Formula, System, Functional, Remark, Result
"aqueous conversion of [Cu(C3H3NS)(H2O)5]²⁺ (octahedral, doublet, ligand bound by 1 ring N) to [Cu(C3H3NS)(H2O)3]²⁺ (square planar, doublet, ligand bound by 1 ring N)", "balanced by liquid water; ligand, in any protonation state: thiazole", ωB97M-V/SMD//B3LYP-D4 with no outer waters, not checked against measurements, standard Gibbs energy difference (products − reactants) at 25 °C 27.0 kJ mol⁻¹
"β-Si3N4(0001) (NH2: 6.0 nm⁻², NH: 6.0 nm⁻²)", "band of the N-H stretch of hydrogen-bonded NH2 bonded to two Si (the higher in wavenumber of 2 such; one mode per cell) at the reacting site after the step N-H* + MoF6 → N-MoF5* + HF, cell area 1.5 nm²", r²SCAN+rVV10, not checked against measurements; the product may have lower forms, IR intensity per cell with the field normal to the surface 140 km/mol
breakdown of CCCC already adsorbed on rhodium (211) into CCC* and adsorbed C, -, optB88-vdW//rev-vdW-DF2, not checked against measurements, "surface reaction energy ΔE, each adsorbate in its own cell -0.30 eV"
"a-SiO2 with free OH groups (restructured, HCl uptake of 0.7 molecules nm⁻²)", "removal of one surface atom as H2O(g), 1.45 nm² surface cell", HSE06//r²SCAN+rVV10, "not checked against measurements; a rebuilt layer, which a real surface needn't reach; an upper bound; one patch of a glass that a learned potential made", "removal energy of the most easily removed site found, with surface species providing any ligands 4.51 eV"